Calculated properties

compound & space group & functional & result & measured \\
\hline
SrHg2Tl & Fm-3m, cubic & r2SCAN & net moment 0.00 μB/atom & - \\
CuSi2BN4 & I-42m & r2SCAN & energy of formation -0.86 eV/atom & - \\
K3NdIr2O9 & P63/mmc, hexagonal & r2SCAN & volume 15.5 Å³/atom & - \\
YTeI & Pmmn, orthorhombic & r2SCAN+rVV10 & density 4.99 g/cm³; energy above competing phases 4 meV/atom; cohesive energy 4.42 eV/atom & - \\
perovskite FeTiO3 & Pnma & r2SCAN+U & density 4.96 g/cm³; energy above competing phases 63 meV/atom & FeTiO3 (ilmenite, R-3): density 4.79 g/cm³ (given as relative density) \\
LiMnF3 & Pm-3m, cubic & r2SCAN & net moment 0.00 μB/atom & - \\
NaNdSe2 & R-3m, rhombohedral & r2SCAN+rVV10 & volume 26.9 Å³/atom & - \\
CoO2 (cobalt dioxide) & Pa-3, cubic & r2SCAN+U & net moment 0.00 μB/atom & - \\